Simulation summary

V3CAs (Cmcm) | r2SCAN meta-GGA | density 6.65 g/cm³ | decomposition energy (negative if stable) 20 meV per atom | atomisation energy per atom 5.50 eV per atom | total DOS at the Fermi energy 0.66 per eV per atom
Ti3HgH3 (Pm-3n) | r2SCAN meta-GGA | magnetic moment per atom 0.2 μ_B/atom
Lu2ZnHfO6 (P21/c) | r²SCANh | V/N 12 Å^3/atom
Pb3BeO4 (P63) | HSE06 hybrid DFT | ΔEf -1.5 eV per atom
AgBiOSe (P4/nmm) | HSE06+D3 | V/N 18 Å^3/atom
ordered Cs0.25Rb0.5K0.25S (P31m) | r²SCAN+rVV10 | density 2.86 g/cm³ | decomposition energy (negative if stable) 6 meV per atom | atomisation energy per atom 3.07 eV per atom
AsCl3 (P212121) | PBEsol, on the structure from r²SCAN+D4, of the electrons alone | PBEsol refractive index 1.782 | birefringence Δn calculated with PBEsol 0.090
Mg4(CN2)N2 (R-3m) | r2SCAN meta-GGA | magnetic moment per atom 0.0 μ_B/atom